At the r2SCAN+rVV10 level, the etch step (*N)2SiF2 + H2O(g) → (*N)SiF2(OH) + *NH (H2O breaking the Si-N back bond; once the site has reacted with 1 HF) on amorphous Si3N4 with 4.3 F and 4.3 NH per nm² (at a site where one Si atom starts bonded to F at 1.58, F at 1.58, N at 1.73, N at 1.74 Å, 1.16 nm² cell) (remark: this method missed its lab check on barriers; its edge-sharing tetrahedra may be unusually reactive; one patch of a glass that a learned potential made; one site of one small amorphous model; the surface is metastable, as it has a lower form) shows a ΔE‡ relative to the adsorbed state of 1.45 eV, a relative energy of the transition state, with the separated reactants as zero of 0.92 eV and a reverse reaction barrier of 1.68 eV. According to DFT-PBEsol, Cl substituting for Al at the coincidence interface of Al3Sc(111) with Si-terminated 3C-SiC(111) (Γ = 1/1.16 atoms/nm², 4:13 interface supercell, twisted by 13.9°, SiC lattice strained 4.1% and 4.1%) (remark: the same calculation in r2SCAN missed its lab check; an idealized interface, with no sites tried inside the SiC; the conductor would break within itself first; includes a transfer of charge that parted faces wouldn't have) has a solute-induced change in the work of separation per solute atom in the Rice-Wang model, solute on the SiC side after fracture (negative = embrittling) of -1.83 eV. At the optB88-vdW//rev-vdW-DF2 level, CH3NCCH2 adsorbed on Si-terminated IrSi(011) (axes b < a < c) (remark: the same calculation in rev-vdW-DF2 missed its lab check) shows a binding energy to the surface (negative if bound) of -2.50 eV and an E$_f$ [CH$_4$(g)/NH$_3$(g)/H$_2$(g) reference] of 2.53 eV. At the HSE06 ΔSCF on r2SCAN geometries level, the metal atom (of those within 4 Å) whose 1s level changes most at interstitial H (charge +1) in amorphous In-Ga-Zn oxide (In:Ga:Zn = 1:2:1) (remark: not checked against measurements; a learned potential made the glass; some sites include a lasting rearrangement of the glass) shows a dispersion (1 s.d.) of gallium 2p core-level shifts among the 5 such sites occupied by gallium of 0.44 eV, a dispersion (1 s.d.) of indium 3d core-level shifts among the 5 such sites occupied by indium of 0.17 eV and a dispersion (1 s.d.) of zinc 2p core-level shifts among the 5 such sites occupied by zinc of 0.07 eV.